Calculated properties

1. cubic NaIn₂GaF₆ (space group Fm-3m), Pb incorporated on the Ga sublattice, substitution level 1/4: HSE06 substitution energy 3.2 eV